Within r2SCAN's bands fitted to HSE06's (with spin-orbit coupling), CuZnAuSiTe4 in I-4 (temperature: 300, bands: hse06, carriers: electrons, doping: 19) is found to have an energy gap E_g of the band structure used, at the HSE06+SOC level of 1.10 eV.

Within r2SCAN, ZrVSn in I4/mmm is found to have a K_0 of 109 GPa.

Nb5Mo3 in Im-3m (spin-orbit: if heavy) was studied in linear response in r2SCAN, where its electron-phonon coupling constant equals 0.47.

PdBi4 in P4/mmm was studied in r2SCAN+rVV10, where its ΔH_f equals -0.08 eV per atom.

Within r2SCAN, PtCdAs2P4 in Pnnn is found to have a ρ_calc of 6.00 g/cm³, an atomization energy per atom of 3.37 eV per atom and a density of states at the Fermi energy of 0.228 per eV per atom.

CuAlF5 in C2/c was studied in r2SCAN+U+rVV10, where its ρ_calc equals 4.00 g/cm³ and its E_compound − E_competing phases equals 28 meV atom⁻¹.

Within r2SCAN, Mg8Cu2AgIn3 in P4/mmm is found to have a calculated bandgap of 0.00 eV.

Within HSEsol, CsCuZnTiS4 in P2 (remark: without LO-TO splitting) is found to have a highest-frequency Γ mode without LO–TO splitting of 465 1/cm.

ScW2C3 in P63/mcm was studied in r2SCAN, where its ΔH_f equals -0.38 eV per atom.

samarium nickelate in R-3c was studied in r2SCAN (remark: 4f moments left out), where its largest site-resolved magnetic moment equals 0.96 Bohr magnetons, its magnetisation μ_0M equals 0.22 T, its Fermi-level spin polarization magnitude equals 100 % and its FM stabilisation energy against the most favourable competing order equals 17 meV per magnetic atom.

LiFe2GaRh2O8 in P43212 was studied in r2SCAN+U, where its volume per atom equals 10.5 Å3/atom.

The (100) facet of Sr2CaGa8 in Immm was studied in r2SCAN, where its WF equals 3.56 eV.